DFT results

(0001) face of wurtzite-structure ZnO after hydroxylation, carrying 5.6 OH bridges per nm², O atom (in HOZn; bonded to H and Zn, and to Zn of the surface) of the adsorbed product of the step O-ZnMe* + H2O → O-Zn(OH)* + CH4 (earlier: ZnMe2 binds at O-H and loses Me as CH4), coverage 0.92 per nm² / r²SCAN+rVV10 (remark: the slab has an unscreened polarization field; the product may have lower forms) / bond distance R(O–H): 0.96 Å / bond distance R(O–Zn): 1.94 Å / distance from adsorbate O to the bonded surface Zn atom: 2.03 Å / perpendicular height above the outermost heavy atom of the adsorbate-free substrate: 0.6 Å
hydroxylated (-111) facet of m-HfO2 bearing 2.3 terminal and 2.3 bridging OH groups plus 2.3 adsorbed H2O per nm², surface O atom (bonded to H and Hf, and to Ga of the adsorbate; level with the adsorbate-free surface's top heavy atom) beside the adsorbed product of the step O-H* + GaMe3 → O-GaMe2* + CH4, coverage 0.76 per nm² / r²SCAN+rVV10 (remark: the product may have lower forms) / bond distance R(O–H): 0.97 Å / bond distance R(O–Hf): 2.18 Å / bond length between surface O and adsorbate Ga: 1.92 Å
hydroxylated monoclinic ZrO2(-111), with 4.5 bridging OH per nm², surface O atom (bonded to H and Zr, and to Si of the adsorbate; 0.9 Å above the adsorbate-free surface's top heavy atom) beside intact adsorbed SiH3(NiPr2), coverage 0.75 per nm² / r²SCAN+rVV10 (remark: a bond of the surface opens) / bond distance R(O–H): 0.96 Å / bond distance R(O–Zr): 2.22 Å / bond length between surface O and adsorbate Si: 1.83 Å
amorphous SiO2 with 4.1 OH groups/nm², surface O atom (bonded to H and Si, and to Zn of the adsorbate; donating an H bond to O; 1.2 Å below the adsorbate-free surface's top heavy atom) beside the adsorbed product of the step O-H* + O-ZnMe* → (O)2Zn* + CH4 (earlier: ZnMe2 binds at O-H and loses Me as CH4), coverage 0.69 per nm² / r²SCAN+rVV10 (remark: one small patch, and a learned potential made the glass; the surface is metastable, as it has a lower form; the product may have lower forms) / bond distance R(O–H): 0.99 Å / bond distance R(O–Si): 1.65 Å / bond length between surface O and adsorbate Zn: 2.25 Å / H···O distance of the donated hydrogen bond: 1.60 Å
AlN(0001) with its top Al layer fully capped by OH and H2O in a 3:1 ratio, surface O atom (bonded to 2 H and Al; donating an H bond to Cl, donating an H bond to O; level with the adsorbate-free surface's top heavy atom) beside intact adsorbed AlCl3, coverage 1.00 per nm² / r²SCAN+rVV10 (remark: the slab has an unscreened polarization field; the surface is metastable, as it has a lower form; a bond of the surface opens) / bond distance R(O–H): 1.02 Å / bond distance R(O–Al): 1.81 Å / H···Cl distance of the donated hydrogen bond: 1.89 Å / H···O distance of the donated hydrogen bond: 1.58 Å